isolated Cu adatom at an Mg-alloyed A-type step edge on Cu(111) (Mg in alternate edge sites) by r²SCAN+rVV10 (remark: the adatom is metastable, as it's lower once it enters or rearranges the surface; the added element's arrangement is assumed) → energy change for attachment to the step from the lower terrace, relative to the terrace site -0.599 eV
Si2 W1 (space group I4/mmm), Ni_i migration by RPBE on r²SCAN geometries (remark: not checked against measurements; a lower path may be missing) → migration energy in the (001) plane 3.68 eV, upper-bound activation energy for migration in three dimensions 3.85 eV
CaZnGe (space group P63/mmc), r2SCAN structure by r²SCAN + SOC → specific Sharvin conductance, (0001) plane 0.0506 ×10¹⁵ S/m², specific Sharvin conductance, (10-10) plane 0.0507 ×10¹⁵ S/m², specific Sharvin conductance, (11-20) plane 0.0510 ×10¹⁵ S/m², specific Sharvin conductance, (10-11) plane 0.0516 ×10¹⁵ S/m²
perovskite RbTaO3, stress-free, space group Amm2, pseudocubic axes a ≤ b ≤ c, single domain at 0 K and fixed strain by PBEsol (remark: the same calculation in r2SCAN+rVV10 missed its lab check; a very soft mode makes the permittivity uncertain along one axis; functionals disagree over twofold along one direction; functionals disagree on whether it's polar; the cell is polar, so this may be a frozen ferroelectric's response; its symmetry isn't settled; one mode may be slightly unstable; the soft mode is very sensitive to the pseudopotentials) → lowest principal static dielectric constant 68.1, median eigenvalue of the static permittivity tensor ε_s 95.8, largest principal static dielectric constant 12030